Sc2Ru6BC (space group Fm-3m) / r2SCAN / cell volume per atom: 13.6 Å³ per atom